{"compound": "TaWMo2 (1 1 0) surface", "space_group": "P4/mmm, no. 123", "system": "6.7 Å thick", "method": "r²SCAN+SOC", "remark": "doubtful: it includes the strain energy of another functional's geometry", "γ_surf [J/m^2]": 3.3}